Compound	Symmetry	Method	Remark	Result
Li6ZnGeSi2Te2Se8	P21	DFT-HSE06	-	calculated bandgap 2.58 eV
Sr4ON(0 0 1) slab	#10	DFT-r2SCAN	on (001), with the saddle 0.19 eV below the gas	r2SCAN E_act for surface dissociation of NH3 (gas-phase initial state) 0.00 eV
ordered AlSb0.5As0.5	#31	r2SCAN+rVV10	-	crystallographic density Dx 4.03 g/cm³; energy relative to competing phases 38 meV per atom; atomization energy per atom 3.72 eV/atom
Na3Ge3TaSi2O14	#150	DFT-HSE06	-	calculated min. direct gap 4.93 eV; calculated band-gap energy (incl. SOC) 4.68 eV